[r²SCAN+U+rVV10] Ni3BrCl7 [Cm]: mean atomic volume = 21.1 A^3/atom
[r²SCAN+rVV10] SrThS3 [Pnma]: mean atomic volume = 25.2 A^3/atom